Calculated properties

compound & system & functional & remark & result \\
\hline
aqueous-phase scission of the germanium–oxygen bond in Ge(OH)$_3$-OGe(OH)$_3$ (a molecular model for GeO$_2$) by the OH⁻ ion & 6 additional explicit water molecules, 1 M etchant, associative mechanism & ωB97M-V/C-PCM//B3LYP-D4 & this method missed its lab check; the change with temperature is unreliable & log10 of the Eyring rate per bond in s⁻¹ (80 °C, 1 mol/L of etchant) 9.8 \\
aqueous-phase B–O bond breaking in the BF$_2$-OSi(OH)$_3$ borosilicate-glass cluster model by two molecules of HF & associative reaction path, 1 M etchant as a preformed complex, 3 added explicit waters & PBE0-D3(BJ)/SMD//B3LYP-D4 & this method missed its lab check; the change with temperature is unreliable; rough, as its top isn't a saddle & log10 of the Eyring rate per bond in s⁻¹ (80 °C, 1 mol/L of preassociated etchant) 1.2 \\
the aqueous cleavage of the Si-N bond of Si(NH2)(OH)2-NH2 (a cluster model of silicon nitride) by HF2⁻ with NH4⁺ & 3 further explicit waters, etchant at 1 mol/L, its parts already together, associative path & r²SCAN-D4/SMD//B3LYP-D4 & this method missed its lab check; the change with temperature is unreliable; ωB97M-V's Si-N barriers are far below those from measured etch rates & log10 of the Eyring rate per bond in s⁻¹ (80 °C, 1 mol/L of preassociated etchant) 9.5 \\
the aqueous cleavage of the Si-C bond of Si(OH)2-CH2 in the ring Si(OH)2CH2(SiH2CH2) (a cluster model of SiC or SiCO) by water & 3 further explicit waters, in pure water, direct path with no adduct & r²SCAN-D4/SMD//B3LYP-D4 & this method missed its lab check; the change with temperature is unreliable & log10 of the Eyring rate per bond in s⁻¹ (80 °C, in pure water) -5.2; log10 of the Eyring rate per bond in s⁻¹ (160 °C, in pure water) -3.6 \\
Si–O bond cleavage in SiF$_3$-OSiH$_3$ (a cluster model of SiO$_2$) by H$_3$PO$_4$ in aqueous solution & no extra explicit H2O, [etchant] = 1 M, associative mechanism & DLPNO-CCSD(T)/CBS//B3LYP-D4 plus ωB97M-V/SMD solvation & this method missed its lab check; the change with temperature is unreliable & log10 of the Eyring rate per bond in s⁻¹ (80 °C, 1 mol/L of etchant) 2.3; log10 of the Eyring rate per bond in s⁻¹ (160 °C, 1 mol/L of etchant) 2.7 \\
oxidation of the Si-Si bond in the silicon cluster model SiH$_2$(OH)-SiH$_3$ by aqueous H$_2$O$_2$/HF & 3 additional explicit water molecules, 1 M preassociated etchant, stepwise oxidation & ωB97M-V/C-PCM//B3LYP-D4 & this method missed its lab check; the change with temperature is unreliable & log10 of the Eyring rate per bond in s⁻¹ (80 °C, 1 mol/L of preassociated etchant) -4.3 \\
the aqueous cleavage of the Si-C bond of Si(OH)3-CH3 (a cluster model of a low-k organosilicate) by OH⁻ & 6 further explicit waters, etchant at 1 mol/L, associative path & r²SCAN-D4/SMD//B3LYP-D4 & this method missed its lab check; the change with temperature is unreliable; B3LYP-D4 and ωB97M-V disagree, so the saddle may be misplaced & log10 of the Eyring rate per bond in s⁻¹ (80 °C, 1 mol/L of etchant) -8.1 \\
the aqueous cleavage of the Ta-O bond of TaO(OH)2-OTaO(OH)2 (a cluster model of Ta2O5) by F⁻ & 6 further explicit waters, etchant at 1 mol/L, a path on which the metal first binds the new group & PBE0-D3(BJ)/SMD//B3LYP-D4 & this method missed its lab check; the change with temperature is unreliable; the metal has fewer neighbors than in many solids, so may react far more easily than its film; the metal may hold too few waters; ωB97M-V's barriers on metals are below measured ones; forms with a further bridge, which can be much lower, were left out & log10 of the Eyring rate per bond in s⁻¹ (80 °C, 1 mol/L of etchant) 6.2 \\
aqueous cleavage of the Si-Cl bond of Si(SiH3)3-Cl (a cluster model of silicon after a halogen's etch) by water (helped by F⁻) & 3 additional explicit water molecules, 1 M etchant, direct pathway without adduct formation & ωB97M-V/C-PCM//B3LYP-D4 & this method missed its lab check; the change with temperature is unreliable; another of the molecules may react from a side branch more easily; rough, as its top isn't a saddle & log10 of the Eyring rate per bond in s⁻¹ (80 °C, 1 mol/L of etchant) 6.0 \\
Si-Si bond cleavage in SiH(SiH$_3$)$_2$-SiH$_3$ (a cluster model of silicon) by HF in aqueous solution & associative path, 1 extra explicit water, 1 M etchant & PBE0-D3(BJ)/SMD//B3LYP-D4 & this method missed its lab check; the change with temperature is unreliable & log10 of the Eyring rate per bond in s⁻¹ (80 °C, 1 mol/L of etchant) -12.5 \\
aqueous reaction of HF$_2$⁻ and NH$_4$⁺ with Si(NHSiH$_3$)$_2$(NH$_2$)-NHSiH$_3$ (a model cluster for Si3N4) that breaks the Si–N bond & associative reaction path, 1 M etchant as a preformed complex, 3 added explicit waters & r²SCAN-D4/SMD//B3LYP-D4 & this method missed its lab check; the change with temperature is unreliable; probably overstates the barrier, as another protonated group would leave first; ωB97M-V's Si-N barriers are far below those from measured etch rates & log10 of the Eyring rate per bond in s⁻¹ (80 °C, 1 mol/L of preassociated etchant) 6.2 \\
the aqueous cleavage of the Si-N bond of Si(OH)F2-NHSiH3 (a cluster model of silicon nitride) by HF with H3PO4 & 3 further explicit waters, etchant at 1 mol/L, its parts already together, associative path & LC-ωPBE-D3(BJ)/SMD//B3LYP-D4 & this method missed its lab check; the change with temperature is unreliable; ωB97M-V's Si-N barriers are far below those from measured etch rates & log10 of the Eyring rate per bond in s⁻¹ (80 °C, 1 mol/L of preassociated etchant) 5.6; log10 of the Eyring rate per bond in s⁻¹ (160 °C, 1 mol/L of preassociated etchant) 5.1 \\